Q: What does r²SCAN give for Rh on Y's site in YAG (Y3Al5O12) (space group Ia-3d)?
A: The QTAIM charge of the Rh atom with the defect in the +2 charge state is 1.68 e, the QTAIM charge of the Rh atom with the defect in the +1 charge state is 1.58 e, the QTAIM charge of the Rh atom with the defect in the 0 charge state is 1.39 e, the QTAIM charge of the Rh atom with the defect in the -1 charge state is 1.14 e and the QTAIM charge of the Rh atom with the defect in the -2 charge state is 0.52 e.

Q: What does r²SCAN give for a Rh dopant on a Hf site (Rh_Hf) in ordered Hf₀.₅Zr₀.₅O₂ (space group Cmmm, No. 65)?
A: The QTAIM charge of the Rh atom with the defect in the +3 charge state is 2.00 e, the QTAIM charge of the Rh atom with the defect in the +2 charge state is 2.05 e, the QTAIM charge of the Rh atom with the defect in the +1 charge state is 1.89 e, the QTAIM charge of the Rh atom with the defect in the 0 charge state is 1.70 e, the QTAIM charge of the Rh atom with the defect in the -1 charge state is 1.43 e and the QTAIM charge of the Rh atom with the defect in the -2 charge state is 1.12 e.